Computed values

Compound & Symmetry & Method & ΔE_mix vs. P-31m VZr2S6 and P-31m VZr2Se6 [meV atom⁻¹] & Hill-averaged Poisson ratio \\
\hline
VZr2Se3S3 & P1, #1 & rVV10 & 0.379 & 0.255 \\